DFT (PBEsol) run on Al3Ga4As7 in P1 finished: formation energy per atom = -0.36 eV atom⁻¹
PET-OMat-S (machine-learned potential) run on ZnSnEu3Te5 in R3m finished: formation energy per atom = -1.09 eV atom⁻¹
DFT (PBEsol) run on Pb2NiBa in Cmcm finished: formation energy per atom = -0.32 eV atom⁻¹
DFT (PBEsol) run on IrIn6TeSe in P-62c finished: formation energy per atom = -0.13 eV atom⁻¹